N substituting for O neighboring Zr substituting for Si in low quartz (SiO2) (charge +2, C1 symmetry, local vibrational mode: the only one, mainly a stretch of O-N) was studied in r²SCAN (remark: may lie within the host's longitudinal optical band), where its fraction of the mode's kinetic energy localized on the defect's N atom equals 0.57, its mode kinetic energy fraction on O at 1.33 Å from the defect's N equals 0.38 and its vibration angle of the defect's N atom with respect to the c-axis equals 43 °.
Within r²SCAN, N on O's site next to interstitial H in HfO2 (Pca21) (charge -2, at a 4-fold site of O, C1 symmetry, local vibrational mode: the highest of 3) is found to have a fraction of the mode's kinetic energy localized on the defect's H atom of 0.98.
Sb on Si's site next to interstitial O in diamond cubic Si (Fd-3m) (charge +1, C1 but nearly Cs symmetry, local vibrational mode: the 2nd highest of 2, mostly of atoms other than the defect's O) was studied in r²SCAN, where its fraction of the mode's kinetic energy on a Si atom 1.62 Å from the defect's O atom equals 0.50 and its fraction of the mode's kinetic energy on a Si atom 1.60 Å from the defect's O atom equals 0.46.
Within r²SCAN, Ga substituting for Si neighboring O at an interstitial site in 4H-SiC (4H polytype, charge +1, Cs symmetry, local vibrational mode: the highest of 3, mainly a stretch of C-O) is found to have a fraction of the mode's kinetic energy on a C atom 1.31 Å from the defect's O atom of 0.55, a fraction of the mode's kinetic energy localized on the defect's O atom of 0.43 and a vibration angle of the defect's O atom with respect to the c-axis of 37 °.
Fe substituting for Ga neighboring Si substituting for Ga in alpha-GaN (charge +1, C1 symmetry, local vibrational mode: the 5th highest of 7, in a phonon gap) was studied in r²SCAN, where its mode kinetic energy fraction on N at 1.79 Å from the defect's Si equals 0.04 and its vibration angle of the defect's Si atom with respect to the c-axis equals 87 °.
Within r²SCAN, C substituting for Si neighboring O substituting for N in β-Si3N4 (P63/m) (charge -1, C1 symmetry, local vibrational mode: the highest of 2, mainly a stretch of N-C, in a phonon gap) is found to have a mode kinetic energy fraction on N at 1.54 Å from the defect's C of 0.37, a fraction of the mode's kinetic energy localized on the defect's C atom of 0.13, a fractional contribution to the mode kinetic energy from a Si atom in the neighbourhood of the defect of 0.06, a mode kinetic energy fraction on N at 1.52 Å from the defect's C of 0.06, a mode kinetic energy fraction on N at 1.51 Å from the defect's C of 0.04 and a fraction of the mode's kinetic energy on a Si atom 1.95 Å from the defect's C atom of 0.03.
A vacancy of O next to interstitial H in alpha-Al2O3 (R-3c) (charge -3, C1 symmetry, local vibrational mode: the highest of 3) was studied in r²SCAN, where its fraction of the mode's kinetic energy localized on the defect's H atom equals 0.97 and its vibration angle of the defect's H atom with respect to the c-axis equals 57 °.
Within r²SCAN, C on O's site next to interstitial H in monoclinic ZrO2 (P21/c) (charge +3, at a 3-fold site of O, C1 symmetry, local vibrational mode: the 5th highest of 5, mainly a stretch of O-C) is found to have a fraction of the mode's kinetic energy localized on the defect's C atom of 0.59, a mode kinetic energy fraction on O at 1.46 Å from the defect's C of 0.29 and a fraction of the mode's kinetic energy localized on the defect's H atom of 0.06.
Within r²SCAN, N substituting for O in hafnon (HfSiO4) (charge -1, Cs symmetry, local vibrational mode: the 2nd highest of 2, in a phonon gap) (remark: may lie within the host's longitudinal optical band) is found to have a fraction of the mode's kinetic energy localized on the defect's N atom of 0.28, a fraction of the mode's kinetic energy on a Si atom 1.65 Å from the defect's N atom of 0.18 and a vibration angle of the defect's N atom with respect to the c-axis of 46 °.
Mg substituting for Zn neighboring H at an interstitial site in InGaZnO4 (P2/m) (Ga and Zn ordered in rows, charge +1, C1 symmetry, local vibrational mode: the 2nd highest of 3, a bend or wag of H across its bond to O) was studied in r²SCAN, where its fraction of the mode's kinetic energy localized on the defect's H atom equals 0.89 and its mode kinetic energy fraction on O at 0.97 Å from the defect's H equals 0.06.